Simulation summary

Q: What does r²SCAN give for the (001) face of NpPt intermetallic (space group Cmcm) (NpPt-terminated, with NpPt beneath)?
A: The Δz of surface Pt (positive away from the slab center) is -0.17 Å and the Δz of surface Np (positive away from the slab center) is -0.08 Å.

Task: estimate the r²SCAN+U+rVV10 result for the (11-20) face of cesium nickel chloride CsNiCl3 (space group P63/mmc) (Cl-terminated, with CsNiCl beneath).
Answer: Δz of surface Cl (positive away from the slab center) -0.08 Å

Q: What does r²SCAN give for the (001) face of FeCuCa2O3Se (space group P4/nmm) (terminated by a half layer of Cu, with Se beneath)?
A: The Δz of surface Cu (positive away from the slab center) is -0.76 Å.

Task: estimate the r²SCAN result for the (010) surface of CaAgVO4 (space group Pnma) (ending in O over CaAgVO2).
Answer: Δz of surface O (positive away from the slab center) -0.20 Å

Q: What does r²SCAN give for the (10-10) surface of Ti5Si3 (space group P63/mcm) (ending in Si over Ti)?
A: The Δz of surface Si (positive away from the slab center) is -0.01 Å.

Q: What does r²SCAN give for the (311) face of calcium indium oxide CaIn2O4 (space group Fd-3m) (terminated by a half layer of In, with 3 O beneath)?
A: The Δz of surface In (positive away from the slab center) is -0.41 Å.

Task: estimate the r²SCAN result for the (10-10) face of Y8CoIn3 intermetallic (space group P63mc) (terminated by 2 Y, with Y beneath).
Answer: Δz of surface Y (positive away from the slab center) -0.25 Å

Task: estimate the r²SCAN+U result for the (100) face of cobalt niobium oxide CoNbO4 (space group C2/m) (O-terminated, with Nb beneath).
Answer: Δz of surface O (positive away from the slab center) -0.20 Å

Task: estimate the r²SCAN result for the (0001) surface of ZrAgAl (space group P-6m2) (ending in half a plane of Zr over AgAl).
Answer: Δz of surface Zr (positive away from the slab center) -0.38 Å

Q: What does r²SCAN+U give for the (101) face of Th2S3-type Ti2O3 (O-terminated, with O and Ti beneath)?
A: The Δz of surface O (positive away from the slab center) is -0.02 Å.

Task: estimate the r²SCAN result for the (010) face of NdIrIn2 intermetallic (space group Cmcm) (Nd-terminated, with 2 In beneath).
Answer: Δz of surface Nd (positive away from the slab center) -0.21 Å

Q: What does r²SCAN give for the (010) face of orthorhombic Mo2C (Mo2C-terminated, with Mo2C beneath)?
A: The Δz of surface Mo (positive away from the slab center) is -0.24 Å and the Δz of surface C (positive away from the slab center) is 0.06 Å.

Task: estimate the r²SCAN result for the (010) face of LaNi3In6 intermetallic (space group Pmmn) (terminated by a half layer of In, with a half layer of In, Ni, LaNiIn2, Ni, 2 In, 2 In and Ni beneath).
Answer: Δz of surface In (positive away from the slab center) -0.19 Å

Q: What does r²SCAN give for the (110) face of YScAl4 intermetallic (space group F-43m) (terminated by a half layer of Al, with YScAl2 beneath)?
A: The Δz of surface Al (positive away from the slab center) is -0.15 Å.

Q: What does r²SCAN give for the (110) face of zinc molybdenum nitride Zn3MoN4 (space group Pmn21) (Zn-terminated, with N and Zn beneath)?
A: The Δz of surface Zn (positive away from the slab center) is -0.29 Å.

Task: estimate the r²SCAN result for the (0001) face of zinc iridium fluoride ZnIrF6 (space group R-3) (terminated by a half layer of Zn, with 3 F beneath).
Answer: Δz of surface Zn (positive away from the slab center) -1.99 Å

Q: What does r²SCAN give for the (100) face of SrK2P4O12 (space group I-4) (O-terminated, with a half layer of O, P, 3 O, P and O beneath)?
A: The Δz of surface O (positive away from the slab center) is -0.07 Å.

Q: What does r²SCAN+U give for the (0001) face of barium manganese niobium oxide Ba3MnNb2O9 (space group P-3m1) (terminated by a half layer of Mn, with Ba beneath)?
A: The Δz of surface Mn (positive away from the slab center) is -0.43 Å.

Task: estimate the r²SCAN+rVV10 result for the (210) face of rocksalt SrTe (space group Fm-3m) (terminated by a half layer of SrTe, with SrTe beneath).
Answer: Δz of surface Sr (positive away from the slab center) -0.15 Å and Δz of surface Te (positive away from the slab center) 0.08 Å

Task: estimate the r²SCAN result for the (131) face of yttrium hafnium nitride Y5HfN6 (space group C2/m) (N-terminated, with Y5HfN4 beneath).
Answer: Δz of surface N (positive away from the slab center) -0.13 Å

Q: What does r²SCAN give for the (010) face of barium silver silicide Ba2AgSi3 (space group Fddd) (terminated by a half layer of Ba, with AgSi2 beneath)?
A: The Δz of surface Ba (positive away from the slab center) is -0.04 Å.

Q: What does r²SCAN+U give for the (010) face of Sr2NiP2O8 (space group P21/c) (Sr-terminated, with O beneath)?
A: The Δz of surface Sr (positive away from the slab center) is -0.34 Å.

Task: estimate the r²SCAN+U result for the (110) face of calcium nickel cobalt fluoride CaNiCoF6 (space group P42nm) (terminated by 2 F, with F beneath).
Answer: Δz of surface F (positive away from the slab center) -0.09 Å

Task: estimate the r²SCAN result for the (110) face of body-centered cubic Ba (Ba-terminated, with Ba beneath).
Answer: Δz of surface Ba (positive away from the slab center) -0.09 Å

Task: estimate the r²SCAN+rVV10 result for the (001) face of La5P4Se (space group Immm) (terminated by a half layer of LaSe, with P beneath).
Answer: Δz of surface La (positive away from the slab center) -0.28 Å and Δz of surface Se (positive away from the slab center) 0.00 Å

Q: What does r²SCAN give for the (100) face of CdBeSi2P4 (space group I-4) (terminated by 2 P, with BeCdSi2 beneath)?
A: The Δz of surface P (positive away from the slab center) is -0.12 Å.

Task: estimate the r²SCAN+rVV10 result for the (101) face of RhBi3 intermetallic (space group Pnma) (Bi-terminated, with Bi, Bi and Bi beneath).
Answer: Δz of surface Bi (positive away from the slab center) -0.01 Å

Q: What does r²SCAN give for the (100) face of PdPtAgZn intermetallic (space group P4mm) (terminated by a half layer of PdPt, with AgZn beneath)?
A: The Δz of surface Pd (positive away from the slab center) is -0.16 Å and the Δz of surface Pt (positive away from the slab center) is -0.30 Å.

Task: estimate the r²SCAN result for the (103) surface of LaPd2Ge2 (space group I4/mmm) (ending in Pd over Ge).
Answer: Δz of surface Pd (positive away from the slab center) -0.40 Å

Task: estimate the r²SCAN result for the (001) face of potassium nickel sulfide K2Ni3S4 (space group Fddd) (K-terminated, with 2 S beneath).
Answer: Δz of surface K (positive away from the slab center) -0.05 Å

Task: estimate the r²SCAN result for the (101) surface of Ta2Co (space group I4/mcm) (ending in Ta over Co).
Answer: Δz of surface Ta (positive away from the slab center) -0.16 Å

Task: estimate the r²SCAN+U result for the (112) face of orthorhombic VPO4 (space group Cmcm) (O-terminated, with O beneath).
Answer: Δz of surface O (positive away from the slab center) -0.40 Å